DFT results

transition-state theory on ωB97M-V//r2SCAN+rVV10 run on F-terminated Si(100)-(2×1), one F per dimer atom, etch step (*Si)2(*SiF)SiF + HF(g) → (*Si)2SiF2 + *SiHF (HF breaking the Si-Si dimer bond), 1.18 nm² cell (remark: r2SCAN+rVV10 missed its lab check on barriers) finished: lg(r/s⁻¹) per free surface site at 25 °C, starting from the gas at a pressure of 1 Torr = -17.7, lg(r/s⁻¹) per free surface site at 250 °C, starting from the gas at a pressure of 1 Torr = -8.8, lg(r/s⁻¹) per free surface site at 600 °C, starting from the gas at a pressure of 1 Torr = -3.9, log10 of the first-order rate constant in s⁻¹ for reaction of the adsorbed reactant at 25 °C = -12.8, log10 of the first-order rate constant in s⁻¹ for reaction of the adsorbed reactant at 250 °C = -1.9, log10 of the first-order rate constant in s⁻¹ for reaction of the adsorbed reactant at 600 °C = 3.9
transition-state theory on ωB97M-V//r2SCAN+rVV10 with a CCSD(T) cluster correction run on alpha-cristobalite SiO2 (101) surface, single silanol coverage 4.9 /nm², reaction O-Si(nPr)(OMe)2* + H → O-Si(nPr)(OMe)* + MeOH (ligand's removal by a hydrogen atom; following O-H* + Si(nPr)(OMe)3 → O-Si(nPr)(OMe)2* + MeOH; the grafted Si is bonded to one O of the surface), 1.63 nm² cell (remark: not checked against measurements) finished: log rate (base 10, s⁻¹ per free site) with the gas at 1 Torr as the initial state, at 100 °C = -18.8, log rate (base 10, s⁻¹ per free site) with the gas at 1 Torr as the initial state, at 200 °C = -13.8, log rate (base 10, s⁻¹ per free site) with the gas at 1 Torr as the initial state, at 300 °C = -10.5, log rate (base 10, s⁻¹ per free site) with the gas at 1 Torr as the initial state, at 400 °C = -8.2